{"formula": "Ge2 Ni3 Pt1", "sg": "P3m1", "xc": "DFT (r2SCAN)", "remark": "doubtful: it includes the strain energy of another functional's geometry", "energy of formation [eV per atom]": -0.25}
{"formula": "Al5 Cu2 Ni2 Rh1", "sg": "P4mm", "case": "+1% biaxial strain in the (001) plane, other dimensions held", "xc": "SevenNet-l3i5 (machine-learned potential)", "energy relative to the unstrained cell [meV/atom]": 2.441, "mean in-plane stress, positive in tension [GPa]": 2.967}
{"formula": "MgLi2SnS4", "sg": "P-42m", "xc": "SOGGA", "remark": "doubtful", "mean electron mass [electron masses]": 0.28}
{"formula": "ordered NaBr0.5I0.5", "sg": "P4/mmm", "xc": "SevenNet-l3i5 (machine-learned potential)", "bulk modulus [GPa]": 17}
{"formula": "Gd2Pd3Pb2", "sg": "Pbam", "xc": "PBE+U", "volume [Å³ per atom]": 22.9}
{"formula": "LiH3N3C3O3Cl", "sg": "R3m", "xc": "DFT (r2SCAN)", "calculated band gap [eV]": 5.23}
{"formula": "Ti5 W2", "sg": "I4/mmm", "xc": "DFT (r2SCAN)", "density of states within about 0.2 eV of the Fermi level [states/eV per atom]": 1.530}
{"formula": "Cd2 Pb1 S1 Se2", "sg": "Imm2", "xc": "hybrid DFT (HSE06)", "volume [Å³ per atom]": 31.1}
{"formula": "ordered Sn0.5Ge2.5Pb", "sg": "Pmm2", "xc": "hybrid DFT (HSE06)", "remark": "doubtful: it includes the strain energy of another functional's geometry", "energy of formation [eV per atom]": 0.18}
{"formula": "Mo1 Nb2 S8 Ta1", "sg": "P-6m2", "xc": "LDA (VWN)", "density of states within about 0.4 eV of the Fermi level [states/eV per atom]": 0.537}
{"formula": "C6H12N4O8Ge", "sg": "P-1", "xc": "MS1", "remark": "doubtful: it includes the strain energy of another functional's geometry", "energy of formation [eV per atom]": -0.32}
{"formula": "Cu3 V1", "sg": "P63/mmc", "case": "on the lattice of VPd3", "xc": "DFT-PBEsol", "net moment [μB per atom]": 0.59}
{"formula": "ordered Cd0.75Zn0.25Te0.5Se0.5", "sg": "Pm", "case": "P1 order with 58% unlike pairs", "xc": "DFT (r2SCAN)", "remark": "doubtful: it includes the strain energy of another functional's geometry", "energy relative to the C2 order [meV/atom]": 6.605}
{"formula": "B2 ZrRh", "xc": "PET-OMat-S (machine-learned potential)", "remark": "without LO-TO splitting", "top optical phonon [cm⁻¹]": 158}
{"formula": "ordered Zr0.5Ti0.5O2", "sg": "R-3m", "xc": "DFT (r2SCAN)", "volume [Å³ per atom]": 10.1}
{"formula": "Al1 Au5", "sg": "P4/mmm", "xc": "HISS", "density of states within about 0.2 eV of the Fermi level [states/eV per atom]": 0.223}
{"formula": "Ca1 O4 Sc2", "sg": "Pnma", "xc": "BEEF-vdW", "calculated band gap [eV]": 3.57}
{"formula": "S3 Y2", "sg": "P-3m1", "xc": "SevenNet-0 (machine-learned potential)", "shear modulus (Hill average) [GPa]": 17.97, "Young's modulus (Hill average) [GPa]": 49.45, "elastic constant C11 [GPa]": 104.3, "elastic constant C12 [GPa]": 66.85, "elastic constant C13 [GPa]": 63.69, "elastic constant C33 [GPa]": 60.63}
{"formula": "Mo3Rh2Cu3", "sg": "R32", "xc": "DFT-PBEsol", "volume [Å³ per atom]": 13.7}
{"formula": "Ag2 Ge1 S4 Sr1", "sg": "Pmn21", "case": "+3% biaxial strain in the (100) plane, other dimensions held", "xc": "DFT-PBEsol", "hole mass (harmonic mean over directions) [m_e]": 0.948, "energy relative to the unstrained cell [meV/atom]": 10.02, "mean in-plane stress, positive in tension [GPa]": 2.277}
{"formula": "Ga6 Np1", "sg": "P4/mmm", "xc": "DFT-PBEsol", "density [g/cm³]": 5.447, "mean distance to the nearest neighbour [Å]": 2.562, "lattice constant a [Å]": 5.846, "lattice constant c [Å]": 5.847, "mean distance from the Ga site to its 5 nearest neighbours [Å]": 2.475}
{"formula": "Pb2CdHgSe4", "sg": "P3m1", "xc": "DFT (r2SCAN)", "remark": "doubtful", "hole mass (harmonic mean over directions) [m_e]": 0.680}
{"formula": "ordered Cd0.25Hg0.75S", "sg": "R3m", "xc": "PET-MAD-S 1.6+D3(BJ) (machine-learned potential)", "elastic constant C44 [GPa]": 9.10, "Poisson's ratio (Hill average)": 0.411, "longitudinal speed of sound in a polycrystal [km/s]": 3.258, "transverse speed of sound in a polycrystal [km/s]": 1.264, "elastic Debye temperature [K]": 144.9}
{"formula": "ordered ZrS1.5Se0.5", "sg": "Fmm2", "case": "at 8 GPa", "xc": "GFN1-xTB (tight binding)", "calculated band gap [eV]": 0.00}